First-principles data

Q: What does r²SCAN molecular dynamics give for the recoil ejection of HfF4 from the surface of fluorinated monoclinic HfO2(-111), with 18.3 F per nm², then modified (O replaced by 2 F: 2.3 per nm²) (recoil of 10.42 eV along the outward normal given to the entire HfF₄ group with the ligands it shares with neighbours, 3 Hf–F and 2 F–Hf surface bonds, Hf 1.52 Å beneath the top atom, cell area 1.31 nm², 0 K, one trajectory) (remark: may be off, as the trajectory didn't conserve energy well)?
A: The force on HfF₄ at 286.74 fs (positive back toward the surface) is 3.42 eV/Å, the force on HfF₄ at 398.74 fs (positive back toward the surface) is -0.53 eV/Å and the force on HfF₄ at 436.27 fs (positive back toward the surface) is -2.22 eV/Å.